First-principles data

| Crystal | Theory | Remark | Activation energy from the adsorbed reactant [eV] | Apparent activation energy relative to the gas-phase reactant [eV] |
|---|---|---|---|---|
| CH₃Br* -> CH₃* + Br* on γ-TiAl(110) with Al termination | optB88-vdW//rev-vdW-DF2 | the same calculation in rev-vdW-DF2 missed its lab check | 0.65 | 0.24 |